First-principles data

Task: estimate the r2SCAN result for ordered In0.5Al0.5P0.25Sb0.75 (space group P-4m2).
Answer: theoretical largest energy gap near the Fermi level 0.806 eV and theoretical HOMO-LUMO energy gap ΔE_HL 0.806 eV

Task: estimate the HSE12s result for a neutral In vacancy in Zr2Pd2Ag2InAl (space group P-4m2) (32-atom cell).
Answer: density of electronic states g(E) within roughly 0.4 eV on either side of the Fermi level 0.400 states/eV per atom

Q: What does rev-vdW-DF2 give for a silver atom occupying a rhodium lattice site (Ag_Rh) in L12 Rh3V (1 in 24)?
A: The density of electronic states g(E) within roughly 0.4 eV on either side of the Fermi level is 0.805 states/eV per atom.

Task: estimate the PET-MAD-S 1.6+D3(BJ) (machine-learned potential) result for Ge2Si7C (space group Imm2).
Answer: ΔE_f 0.20 eV atom⁻¹

Task: estimate the MACE-MPA-0 (machine-learned potential) result for the Hg2MgTe3 (100) surface (space group Cmc21) (6.9 Å film).
Answer: γ_surf 0.07 J m-2

Q: What does PBEsol give for W substituting for Ti in Ti3InN (space group R-3m) (1 in 21)?
A: The length of lattice vector a is 5.844 Å, the lattice parameter c is 7.202 Å, the mean dopant–neighbour distance over the 2 closest atoms is 2.087 Å and the change in average atomic volume is 0.144 %.

Task: estimate the r2SCAN result for the Al3Ga2InP6 (100) surface (space group C2) (11.7 Å film).
Answer: γ_surf 0.95 J m-2

Q: What does HSE06 give for a neutral vacancy on the carbon sublattice (VC) (site 1 of 3) in Sn3Ge8C3 (space group Cm) (42-atom cell, from the pure elements) (remark: doubtful: it includes the strain energy of another functional's geometry)?
A: The defect formation enthalpy ΔH_f is -0.72 eV.